Calculated properties

Rh2Pd in P-3m1, no. 164, (0001) facet, 6.6 Å thick film / r2SCAN+SOC / work function φ 5.19 eV
BaZnGa in Pnma, (010) surface, 7.3 Å film / HSE06 / work function φ 2.79 eV
Ca2Zn3Ge in Pmc21, no. 26, (110) facet, 11.4 Å thick film / r2SCAN / work function φ 4.38 eV
CaPdNiP2 in I-4m2, (100) surface, 6.0 Å film / PBEsol / work function φ 4.00 eV